an optimally tuned hybrid (PBE-based, with a spin-orbit correction) run on AgMg2GaS4 (I-42m) finished: calculated direct–fundamental bandgap difference (optimally tuned hybrid functional) = 0.06 eV
an optimally tuned hybrid (PBE-based, with a spin-orbit correction) run on ZnSn2O5 (Cmcm) finished: calculated direct–fundamental bandgap difference (optimally tuned hybrid functional) = 0.23 eV
an optimally tuned hybrid (PBE-based, with a spin-orbit correction) run on La2Bi4O9 (C2) finished: calculated direct–fundamental bandgap difference (optimally tuned hybrid functional) = 0.11 eV
an optimally tuned hybrid (PBE-based, with a spin-orbit correction) run on AgMg2AlSe4 (Pmn21) finished: calculated direct–fundamental bandgap difference (optimally tuned hybrid functional) = 0.00 eV
an optimally tuned hybrid (PBE-based, with a spin-orbit correction) run on HgZn4Te5 (R3m) finished: calculated direct–fundamental bandgap difference (optimally tuned hybrid functional) = 0.00 eV
an optimally tuned hybrid (PBE-based, with a spin-orbit correction) run on cubic Ag3PO4 finished: calculated direct–fundamental bandgap difference (optimally tuned hybrid functional) = 0.13 eV
an optimally tuned hybrid (PBE-based, with a spin-orbit correction) run on Cu2Al2TeS3 (C2) finished: calculated direct–fundamental bandgap difference (optimally tuned hybrid functional) = 0.00 eV
an optimally tuned hybrid (PBE-based, with a spin-orbit correction) run on Ga3AlN4 (Pm) finished: calculated direct–fundamental bandgap difference (optimally tuned hybrid functional) = 0.00 eV
an optimally tuned hybrid (PBE-based, with a spin-orbit correction) run on SrSnS3 (Pnma) finished: calculated direct–fundamental bandgap difference (optimally tuned hybrid functional) = 0.30 eV
an optimally tuned hybrid (PBE-based) run on DyBiSe3 (R3m) (remark: 4f levels left out) finished: calculated direct–fundamental bandgap difference (optimally tuned hybrid functional) = 0.00 eV, SR exact-exchange weight from optimal tuning = 32.6 %, ⟨r²⟩ − ⟨r⟩² of the Wannier function used for tuning = 3.03 Å²
an optimally tuned hybrid (PBE-based, with a spin-orbit correction) run on Y2Sc4O9 (P-3c1) finished: calculated direct–fundamental bandgap difference (optimally tuned hybrid functional) = 0.12 eV
an optimally tuned hybrid (PBE-based, with a spin-orbit correction) run on Cu2InBSe4 (I-4) finished: calculated direct–fundamental bandgap difference (optimally tuned hybrid functional) = 0.00 eV
an optimally tuned hybrid (PBE-based, with a spin-orbit correction) run on TiSn4O10 (P-1) finished: calculated direct–fundamental bandgap difference (optimally tuned hybrid functional) = 0.00 eV
an optimally tuned hybrid (PBE-based, with a spin-orbit correction) run on Al2SnTe (I-42d) finished: calculated direct–fundamental bandgap difference (optimally tuned hybrid functional) = 0.08 eV
an optimally tuned hybrid (PBE-based, with a spin-orbit correction) run on Zn2SiSe4 (I-4) finished: calculated direct–fundamental bandgap difference (optimally tuned hybrid functional) = 0.00 eV
an optimally tuned hybrid (PBE-based, with a spin-orbit correction) run on 2H-YCuO2 (P63/mmc) finished: calculated direct–fundamental bandgap difference (optimally tuned hybrid functional) = 0.11 eV
an optimally tuned hybrid (PBE-based, with a spin-orbit correction) run on Mg2HgCdSe4 (I-42m) finished: calculated direct–fundamental bandgap difference (optimally tuned hybrid functional) = 0.00 eV
an optimally tuned hybrid (PBE-based, with a spin-orbit correction) run on BaMgBiF (P4/nmm) finished: calculated direct–fundamental bandgap difference (optimally tuned hybrid functional) = 0.00 eV
an optimally tuned hybrid (PBE-based, with a spin-orbit correction) run on Lu6In5SbO18 (Cm) finished: calculated direct–fundamental bandgap difference (optimally tuned hybrid functional) = 0.32 eV
an optimally tuned hybrid (PBE-based, with a spin-orbit correction) run on scheelite HfGeO4 finished: calculated direct–fundamental bandgap difference (optimally tuned hybrid functional) = 0.15 eV